DFT results

rhombohedral LaAlO3 (space group R-3c), interstitial C
functional: r2SCAN
carbon Bader net charge at a total defect charge of -2: -1.19 e